Computed values

[LDA] PdAg15 [P-6m2], neutral Pd interstitial, 32-atom cell, Ag-rich (remark: doubtful: it includes the strain energy of another functional's geometry): defect formation energy = 1.9 eV